Calculated properties

zinc-blende BP, copper interstitial, net charge +1 e | PBEsol (partly with r2SCAN force constants) + T-matrix (remark: not checked against measurements) | resonant phonon-scattering frequency 3.8 THz
the gas-phase dissociative ionization e⁻ + WF4Cl → WF4 + Cl⁺ + 2 e⁻ | B2GP-PLYP-D3(BJ)//ωB97X-D3(BJ) (remark: not checked against measurements) | thermochemical threshold energy at 0 K 16.15 eV